crystal	system	method	remark	isotropic hyperfine coupling constant of ¹⁷⁷Hf [MHz]	¹⁷⁷Hf dipolar HFC A_dip (A∥ = A_iso + 2A_dip) [MHz]
monoclinic hafnium oxide	vacancy–W complex (VO–WHf), charge -1, spin 3/2, on the O site with 3 Hf at a mean 2.08 Å, about C1 symmetry, nucleus: Hf with 7 O at 2.05 to 2.25 Å, 3.31 Å from the atom with the most spin	PBEsol on HSE06 geometries	hardly checked against measurements for such a metal; the isotropic part lacks core polarization	7.15	-0.19